First-principles data

The (100) surface of Ag3FeF8 in P1 (ending in Ag over 4 F, from the bulk band edges) was studied in hybrid DFT (HSE06), where its valence band maximum below the vacuum level equals 7.99 eV.
Within hybrid DFT (HSE06), strontium-site lithium (LiSr) in Sr$_2$MgSb$_2$ (strontium magnesium antimonide) in Cmc2$_1$ (4a position with (x, y, z) = (0, 0.03, 0)) is found to have a charge-state transition level (−/0) referenced to the VBM of 0.05 eV and a charge-state transition level (−/0) under the CBM of 1.32 eV.